Simulation summary

1. indium zinc oxide (amorphous, 5 In per 1 Zn), In atom (with a share of the trapped electrons; neighbours O at 2.09, 2.12, 2.18 and 2.25 Å; nearest metal In at 2.94 Å; 1.93 Å from the defect) at an O vacancy with one H 2.8 Å away (charge -1; as H on metal; the missing O was bonded to 3 In; the metals nearest to the vacant site are In at 1.5 Å, In at 1.9 Å, In at 2.3 Å, In at 2.8 Å and In at 3.4 Å): r²SCAN (remark: not checked against measurements; a learned potential made the glass; metals trap two of the electrons, and in HSE06 such forms are almost never as stable as charge +1; without the cell's charged background, about 0.2 eV higher per unit of positive charge; with the core hole its sign may differ) initial-state In 1s binding-energy shift (relative to its element's mean in the defect-free film) 0.27 eV, initial-state In 1s binding-energy shift (relative to the same atom without the defect) 0.41 eV
2. rutile TiO2 with 1 Sc for Ti and 1 Cl for O in 16 formula units, lowest arrangement found, stress-free, space group Cm, the ideal rutile cell's axes a ≤ b, single domain at 0 K and fixed strain: LDA (remark: the same calculation in r2SCAN+rVV10 missed its lab check; the rutile cell can't hold a distortion that may lower it; the cell is polar, so this may be a frozen ferroelectric's response; undoped rutile TiO2 comes out much too soft) lowest principal static permittivity 38.1, middle principal static permittivity 165, highest principal static permittivity 166